DFT results

According to DFT (r2SCAN), SnRbH (space group Ama2, No. 40) has a theoretical band gap of 0.78 eV.
At the DFT (PBEsol) level, GaMg₂Si (space group Amm2, No. 38) shows a volume of 19.1 Å³/atom.
At the DFT (r2SCAN) level, CoFeSrP₂ (space group I4̄m2, No. 119) shows an elastic constant C33 of 123.2 GPa, an elastic constant C44 of 48.63 GPa, a Poisson's ratio (Hill average) of 0.239, a longitudinal speed of sound in a polycrystal of 5.942 km/s, a transverse speed of sound in a polycrystal of 3.479 km/s and an elastic Debye temperature of 452.8 K.
At the DFT (PBEsol) level, SnNa₂GeCl₆ (space group R3, No. 146) (-1.5% uniaxial strain along [1-100]) shows a static permittivity of 11.2.
According to DFT (r2SCAN), Ag2ScBSe4 (space group I-4) has a mean electron mass of 1.12 m_e.
At the MACE-MPA-0 (machine-learned potential) level, SrCoGa (space group P4/nmm) shows a bulk modulus of 20 GPa.
At the MACE-MPA-0+D3(BJ) (machine-learned potential) level, Ga₄In₃P₆As (space group R3m, No. 160) (+3% biaxial strain in the (0001) plane, other dimensions held) shows a lowest optical phonon at the zone centre (negative if imaginary) of 33.21 cm⁻¹.
Experiment gives Si0.5Ge0.5 (alloy, amorphous) an optical gap of 1.43 eV (film, hydrogenated a-Si,Ge:H, about 50 at.% Ge, magnetron sputtered, Tauc plot). At the GFN1-xTB (tight binding) level, zincblende Si₀.₅Ge₀.₅ (space group F4̄3m, No. 216) shows a theoretical band gap of 0.34 eV.
At the r2SCAN+D3(BJ) level, BiNO2F6 (space group Cmmm) (at 3 GPa) shows a lowest optical phonon at the zone centre (negative if imaginary) of -53.63 cm⁻¹.
According to evGW0@r2SCAN, CaB₂SiS₆ (space group P1, No. 1) has a theoretical smallest direct gap of 4.545 eV.
At the r2SCAN+D3(BJ) level, Pb₂ZnMgBr₈ (space group C2/m, No. 12) (-3% uniaxial strain along [010]) (remark: without LO-TO splitting) shows a top optical phonon of 235 cm-1.
At the hybrid DFT (HSE06) level, Al₃Ru₂Mg (space group P4/mmm, No. 123) shows a lowest optical phonon at the zone centre (negative if imaginary) of 116.7 cm⁻¹.
At the DFT (r2SCAN) level, SnCSi₆ (space group P4̄2m, No. 111) (remark: without LO-TO splitting) shows a top optical phonon of 558 cm-1.
At the rVV10 level, Sb₃GaSe₄Te₂ (space group Cm, No. 8) shows a volume of 29.6 Å³/atom.
According to DFT (PBEsol), Zn₂In (space group R3̄m, No. 166) has an energy of formation of 0.20 eV/atom.
At the SOGGA level, Zn₃AuIr₂ (space group Cmmm, No. 65) shows a theoretical band gap of 0.00 eV.
At the DFT (PBEsol) level, AlIn₃N₃Sb (space group Cm, No. 8) shows a lowest optical phonon at the zone centre (negative if imaginary) of 71.97 cm⁻¹.
According to r2SCAN+SOC, Y3Ru2Ag (space group P4/mmm) has a volume of 21.0 Å³/atom.
At the DFT (r2SCAN) level, Al₃Ir₂Fe (space group P4/mmm, No. 123) shows a lattice constant a of 2.939 Å, a lattice constant c of 8.848 Å, a density of 11.32 g/cm³ and a mean distance to the nearest neighbour of 2.522 Å.
At the PET-OMat-S+D3(BJ) (machine-learned potential) level, CsGeP (space group P3m1) shows a lowest optical phonon at the zone centre (negative if imaginary) of 67.85 cm⁻¹.
At the DFT (r2SCAN) level, Al₄CaAs₄Se (space group R3m, No. 160) shows an energy of formation of -0.83 eV/atom.
At the r2SCAN-L level, Ru₂Ir (space group Immm, No. 71) shows an energy of formation of 0.00 eV/atom.
According to r2SCAN0, ScPdP (space group F-43m) (on the lattice of ScPdAs) has a theoretical smallest direct gap of 1.946 eV.
At the SCAN level, GaAl3As2Sb2 (space group P-4m2) (remark: doubtful: it includes the strain energy of another functional's geometry) shows an energy of formation of -0.37 eV/atom.
At the DFT (PBEsol) level, Zn₃Hg₂Cd₃S₈ (space group P3m1, No. 156) (-2% biaxial strain in the (0001) plane) shows a theoretical smallest direct gap of 0.487 eV.
At the DFT (PBEsol) level, ordered Hg₀.₂₅Cd₀.₇₅O (space group Pmmm, No. 47) (+1.5% uniaxial strain along [010]) (remark: without LO-TO splitting) shows a top optical phonon of 390 cm-1.
At the SOGGA11 level, Sn₂Cs₂PSb (space group P3m1, No. 156) shows a mean electron mass of 0.33 m_e.
According to PET-OMat-S+D3(BJ) (machine-learned potential), CaCsSb (space group P4/nmm, No. 129) has a shear modulus (Hill average) of 9.21 GPa, a Young's modulus (Hill average) of 23.73 GPa, an elastic constant C11 of 35.70 GPa, an elastic constant C12 of 8.32 GPa, an elastic constant C13 of 12.60 GPa and an elastic constant C33 of 30.03 GPa.
At the TASK level, PtRh₂Hf (space group P4/mmm, No. 123) (on the lattice of HfRh2Ni) shows a density of states within about 0.2 eV of the Fermi level of 0.550 states/eV per atom and a mean Fermi velocity of 5.600 10⁵ m/s.
According to DFT (r2SCAN), MnKCsF₂Cl₄ (space group I4̄m2, No. 119) (remark: doubtful) has a hole mass (harmonic mean over directions) of 1.467 m_e.
At the r2SCAN+D3(BJ)-ATM+SOC level, GaTlAg₂SSe₃ (space group P1, No. 1) shows an energy of formation of -0.40 eV/atom.
At the CHGNet 0.3.0 (machine-learned potential) level, Ba2AuIn3 (space group Cm) (+1.5% biaxial strain in the (001) plane) shows a lowest optical phonon at the zone centre (negative if imaginary) of 23.99 cm⁻¹.